Q: What does r²SCAN+U give for a (101) slab of MnTi2O4 (I4_1/a) (terminated by half a layer of Ti over Mn)?
A: The filled surface-state position with respect to the VB maximum is 0.11 eV and the half the trace of the surface stress tensor (tensile positive) is 1.3 N/m.

Task: estimate the r²SCAN+rVV10 result for a (001) slab of BaBi2Se4 (Cmcm) (terminated by Se over Bi, from the bulk band edges).
Answer: electron affinity (EA) 4.75 eV

Task: estimate the r²SCAN with HSE06 band edges result for the point defect Sc_i in Y3ScO6 (Ia-3).
Answer: FWHM at room temperature of the luminescence from hole capture by a centre of charge +2 0.60 eV

Task: estimate the r²SCAN result for the (110) surface of ScMn2 (Cmcm) (ending in Sc2Mn over 2 Mn).
Answer: site-projected magnetic moment of the outermost Mn atoms 4.02 μ_B

Task: estimate the r²SCAN+U result for the (010) surface of Sc2V3O8 (P-1) (ending in O over O and ScV).
Answer: site-projected magnetic moment of the outermost V atoms 0.67 μ_B

Q: What does r²SCAN give for a (310) slab of Ti4P3 (I-43d) (terminated by TiP2 over Ti4P)?
A: The work function Φ is 4.07 eV.

Task: estimate the r²SCAN with HSE06 band edges result for the point defect Li_Cd in CdZn4Se5 (R3m) (in the growth that favours it most) (remark: further charges may be stable).
Answer: defect formation energy of the 0 charge state for E_F at the valence band edge 0.49 eV and defect formation energy of the -1 charge state for E_F at the valence band edge 0.77 eV

Task: estimate the r²SCAN with HSE06 band edges result for the point defect V_O in kyanite-type Al2GeO5 (site 2i at 0.25 0.51 0.73, in the growth that favours it most) (remark: further charges may be stable).
Answer: defect formation energy at mid-gap 2.01 eV